Computed values

We ran HSE06@PBE on the cinnabar-type mercury selenide(10-10) surface (13.5 Å thick) and found that its electron affinity is 4.57 eV.

When the AuCdSb(1 1 0) surface (No. 216) (4.7 Å thick) is calculated with PET-OMat-S (machine-learned potential), the γ_surf is 0.33 J/m².

When BN (cubic, F-43m) is measured, the electron affinity is -0.3 eV. When the w-boron nitride(11-20) surface (3.8 Å thick) is calculated with revPBE, the electron affinity is 3.85 eV.

When neutral indium on the aluminum site (next to 3 As and 1 P) in In3Al2P2As3 (No. 8) (periodic cell with 30 atoms) is calculated with DFT (PBE), the average displacement of first-nearest-neighbor atoms away from the defect site is 0.144 Å and the max. displacement of host atoms is 0.149 Å.

When Ti4HgPbC2 (P-6m2) is calculated with AM05, the density of states within about 0.4 eV of the Fermi energy is 0.510 states/eV per atom.

When the Zr2NC(11-20) surface (No. 166) (6.5 Å thick) is calculated with PW91, the work function Φ is 2.78 eV.

We ran GFN1-xTB (tight binding) on boron incorporated on the carbon sublattice (next to 4 Si) in NbSi4C5 (No. 8) (1-in-25 replacement) and found that its density of states within about 0.4 eV of the Fermi energy is 0.388 states/eV per atom.

Experiment gives CuSbS2 (Pnma) an ionisation energy of 4.98 eV (surface cleaned in vacuo, no thermal treatment, Sb- and S-rich surface, XPS). We ran DFT (PBE) on the chalcostibite copper antimony disulfide(0 1 0) surface (No. 62) (9.6 Å thick) and found that its ionization potential (IP) is 5.03 eV.

We ran PBE+D3(BJ) on a neutral Te vacancy (next to 1 Bi and 2 Sb) in a sheet of Bi3SbSe2Te4 (20-atom cell) (remark: doubtful) and found that its electron affinity is 4.76 eV.

When Al4P3As (No. 6) is calculated with PET-OMat-S (machine-learned potential), the Voigt–Reuss–Hill shear modulus is 44.49 GPa, the VRH Young's modulus is 112.1 GPa, the Poisson's ratio (Hill) is 0.259 and the Vickers hardness (empirical model) is 6.718 GPa.

When the Co2NiSi6(1 0 0) surface (No. 71) (7.6 Å thick) is calculated with r2SCAN meta-GGA (remark: doubtful: it includes the strain energy of another functional's geometry), the γ_surf is 1.86 J/m².

We ran DFT-LDA on Hf2Si (dihafnium silicide) (No. 140) and found that its cell volume per atom is 17.8 Å³/atom.

When the C14 Laves phase BaMg2(10-10) surface (11.2 Å thick) is calculated with DFT-LDA, the γ_surf is 0.56 J/m².

We ran SCAN on ZnB2CSi (Pmn21) and found that its density of states within about 0.4 eV of the Fermi energy is 0.112 states/eV per atom.

We ran r2SCAN meta-GGA on the Al2NP(11-20) surface (No. 160) (8.7 Å thick) and found that its electron affinity is 4.12 eV.

We ran DFT-LDA on Mg2CdZnS3O (No. 6) and found that its hole effective mass (harmonic mean over directions) is 0.589 m_e and its alloy formation enthalpy from the Pm parent compounds Mg2CdZnO4 and Mg2CdZnS4 is 31.97 meV per atom.